Computed values

Formula & Space group & System & Functional & Remark & Electron affinity (EA) [eV] & expt. \\
\hline
(010)-oriented Pb$_3$S$_2$Se surface & C2/c & 19.0 Å thin film & optB86b-vdW & - & 4.34 & - \\
sodium thallium iodide (Na$_4$TlI$_5$) & Immm & (100) slab, 9.1 Å thin film & WC & - & 1.86 & - \\
GeS & - & In replacing Ge ($\mathrm{In_{Ge}}$) in a sheet, 1/16 substitution & r²SCAN & doubtful & 5.08 & - \\
chromium carbide (Cr$_3$C$_2$) & R$\bar{3}$c & (0001) slab, 6.8 Å thin film & r²SCAN & - & 5.73 & - \\
cesium lutetium telluride (CsLuTe$_2$) & P6$_3$/mmc & (11$\bar{2}$0) slab, 6.6 Å thin film & r²SCAN & - & 2.53 & - \\
Ag1 Ba1 Bi1 S3 & P2$_1$/m & (010) facet, 8.2 Å thick & HSE & - & 2.85 & - \\
K1 P3 Zn4 & R$\bar{3}$m & (11$\bar{2}$0) facet, 8.0 Å thick & HSE & - & 2.82 & - \\
Na2AgAsS4 & I-4 & (100) surface, 10.5 Å film & TASK & - & 3.52 & - \\
FrCdI3 & C2/m & (110) surface, 17.4 Å film & HSE & - & 2.83 & - \\
AlCl3 & - & Pb substituting for Al in a sheet, 1 in 8 & HSE & - & 6.50 & - \\
CsBr2 & I4/mmm & (110) surface, 6.9 Å film & MS1 & - & 2.99 & - \\
barium zinc chloride (BaZnCl$_4$) & Pbcn & (001) slab, 3.4 Å thin film & vdW-DF2 & - & 3.48 & - \\
ordered Ba$_{0.8}$Ca$_{0.2}$Te & - & (11$\bar{2}$0)-oriented film, ~10 Å thick ({110} of the parent cubic lattice), outermost Ba replaced by Pb & GGA-PBEsol & - & 4.21 & - \\
Ba5P4 & Cmce & (001) surface, 4.2 Å film & mBEEF & - & 1.59 & - \\
rubidium rhodium hydride (Rb$_3$RhH$_6$) & Fm$\bar{3}$m & (110) slab, 9.1 Å thin film & HSE & - & 1.63 & - \\
strontium titanium oxide (SrTiO$_3$) & R$\bar{3}$ & (11$\bar{2}$0) slab, 8.0 Å thin film & HSE & - & 1.52 & SrTiO3 (Pm-3m): electron affinity 3.9 eV \\
LaPTe & - & (010)-oriented film, approximately 8 Å thick, indexed in the ordered unit cell, with S on the outermost Te sites & HSE & - & 3.70 & - \\
(100)-oriented AgHg$_2$BSe$_4$ surface & I$\bar{4}$ & 11.5 Å thin film & HSE12 & - & 4.75 & - \\
barium silver hafnium selenide (BaAg$_2$HfSe$_4$) & I222 & (001) slab, 4.2 Å thin film & r²SCAN & - & 3.18 & - \\
cesium mercury fluoride (Cs$_2$HgF$_4$) & I4/mmm & (001) slab, 14.2 Å thin film & r²SCAN & - & 2.59 & - \\
(010)-oriented Mg$_2$GeO$_4$ surface & Pbam & 13.5 Å thin film & TASK & - & 1.21 & - \\
cassiterite (SnO$_2$) & - & (101) slab, 10.7 Å thin film & GGA-PBEsol & - & 6.53 & SnO2 (P42/mnm): electron affinity 4.5 eV \\
lanthanum gold sulfide (La$_3$AuS$_6$) & P$\bar{1}$ & (110) slab, 7.1 Å thin film & PBEsol+D3 & - & 4.50 & - \\
rubidium calcium tin selenide (Rb$_2$CaSn$_2$Se$_4$) & C2/m & (010) slab, 4.2 Å thin film & HSE12 & - & 3.05 & - \\